Simulation summary

At the PBEsol with a finer k-mesh on r2SCAN+rVV10 geometries level, the Pt(111)/w-Al₀.₆₇Sc₀.₃₃N(0001)/Pt(111) capacitor in short circuit (8 cation planes thick, ordered alloy with zigzag chains of the rarer cation, fcc Pt strained to fit the film, single domain, with 1/3 F added for each outermost cation at its top interface, at the bottom electrode) (remark: the same calculation in r2SCAN+rVV10 missed its lab check; an interface reacted; includes any change in the interface's bonding) shows an n-type SBH difference between polarization states (away from minus toward the electrode) of -0.43 eV.
At the LAK on r2SCAN geometries level, a Zn atom (bonded to 4 O; 3.49 Å from the defect) at interstitial H (charge -1; as a hydroxyl; nearest metals Zn at 2.4 Å, Zn at 2.6 Å, Zn at 2.7 Å, Zn at 2.7 Å and Zn at 2.7 Å) in amorphous Ga-Zn-O with Ga:Zn = 1:5 (remark: such values missed their lab check; a learned potential made the glass; metals trap two of the electrons, and in HSE06 such forms are almost never as stable as charge +1; includes a lasting rearrangement of the glass) shows a ⁶⁷Zn NMR quadrupolar coupling parameter C_Q of 38.1 MHz.
According to TASK, H_i defect near the interface of nitrided SiO₂ on the (112̄0) face of 4H-SiC (site in a-SiO₂ at 1.4 Å from interface no. 1, bound to 1 N in the +1 state and to 1 Si in the -1 state) (remark: one site in one model; one charge is only metastable; the H stays a proton, with its electrons on the stack's own atoms; its depth differs with its charge; the same calculation in HSE06 missed its lab check) has a +1/0 trap level above the valence band edge of 4H-SiC of 3.60 eV.
According to harmonic transition-state theory on rev-vdW-DF2, the surface reaction NbCl₅* + Si* ⟶ NbCl₄* + SiCl* over Si-terminated NbSi₂(101̄2) with 13.7 nm⁻² of preadsorbed Si (surface cell area 1.53 nm²) (remark: this method missed its lab check on clean surfaces' barriers; a ligand has nearly left the adsorbed molecule; the surface itself rearranges; the layer has a lower arrangement that the search missed; may be too fast, as any rise to the separated fragments isn't counted) has a log10 of the forward rate constant in s⁻¹ at 200 °C, per site at unit coverages of 5.5, a log10 of the forward rate constant in s⁻¹ at 300 °C, per site at unit coverages of 6.8 and a log10 of the forward rate constant in s⁻¹ at 400 °C, per site at unit coverages of 7.7.
According to DFT-r2SCAN, the Ru-S pair (Ru on Mo's site and S on Mo's site) in Mo [Im-3m] (108-site supercell) (remark: not checked against measurements; only an order of magnitude, with no vibrational entropy) has an equilibrium log₁₀[c_pair/(c1 c2)] in dilute solution at 100 °C (c1 and c2 for unpaired atoms, all concentrations per host atom) of 5.6 and an equilibrium log₁₀[c_pair/(c1 c2)] in dilute solution at 400 °C (c1 and c2 for unpaired atoms, all concentrations per host atom) of 3.5.
At the r2SCAN with a full core hole level, an O atom (neighbours Ga at 1.82 Å (which has 4 O), Ga at 1.88 Å (4 O), In at 2.23 Å (6 O); 1.76 Å from the defect) at an O vacancy (charge +2; the missing O was bonded to 1 In and 2 Ga; nearest metals Ga at 1.9 Å, Ga at 2.3 Å, In at 2.5 Å, In at 3.0 Å and Ga at 3.2 Å) in amorphous In-Ga-Zn-O (In:Ga:Zn = 2:3:1) (remark: such values missed their lab check; a learned potential made the glass) shows an O K-edge absorption onset shift relative to the same atom without the defect of 0.11 eV and a centre-of-gravity shift of the O K-edge absorption spectrum with respect to the same atom in the defect-free cell of -0.36 eV.
At the DFT-HSE06 level, a fluorine-for-oxygen substitution in rutile titanium dioxide (total magnetic moment 0 μB for q = +1 and 1 μB for q = 0) (remark: depends on the cell's size; such energies were too low in their lab check) shows a vertical defect-to-conduction-band transition energy, initial charge 0 of 1.36 eV.
At the B3LYP-D4/C-PCM with no outer waters level, [Ge(C₆H₄O₂)(H₂O)] in aqueous solution (trigonal pyramidal, singlet, ligand bound by 2 phenolic O; ligand, in any protonation state: catecholate) shows a Ge–O bond length to the phenolic donor of 1.897 angstrom and a germanium–water bond length of 2.272 angstrom.
At the HSE06 on r2SCAN geometries level, AlP (F-43m) with Ge on 3.12% of the Al sites (7.6×10²⁰ cm⁻³) (periodic array of neutral dopants, at the undoped r2SCAN lattice, no spin-orbit coupling) (remark: not checked against measurements; a negative gap means that bands overlap; its carriers are neither clearly free nor bound) shows a computed E_LUMO − E_HOMO of the doped cell over the sampled k-points of -0.222 eV.
According to HISS, an intact H₂ molecule in the interstitial space of amorphous In–Ga–Zn oxide (In/Ga/Zn = 4/1/1) (remark: a learned potential made the glass; not checked against measurements) has a standard deviation of the lowest single-hop H₂ migration barrier over void-adjacent sites in charge state 0 of 0.65 eV.
At the harmonic transition-state theory on rev-vdW-DF2 level, the reaction Ir(C2H4)2(Cp)* → Ir(C2H4)2* + (Cp)* on Ir(111) precovered with 5.6 CO per nm² (1.61 nm² cell) (remark: this method missed its lab check on clean surfaces' barriers; DFT didn't follow the whole path; may be too fast, as any rise to the separated fragments isn't counted) shows a log10(kf/s⁻¹) at 200 °C of 3.3, a log10(kf/s⁻¹) at 300 °C of 4.7 and a log10(kf/s⁻¹) at 400 °C of 5.7.
At the PBEsol on r2SCAN+rVV10 geometries level, a substrate-free HfO₂ film with a thickness of 6 cation layers, cut parallel to the (111) plane of the polar Pca21 crystal (polar axis [001], (1×2) surface cell of 90 Å² with 2 × (OH⁻ adsorbed on the P+ surface, H⁺ on the P− surface) and 2 Y_Hf + 1 V_O, dopants at the slab center) (remark: not checked against measurements; sensitive to the arrangement of H; its sign can depend on which middle layer the dopants took) shows a vacuum-level offset of the doped film minus that of the undoped film (positively polarized surface relative to negatively polarized surface) of -0.40 eV.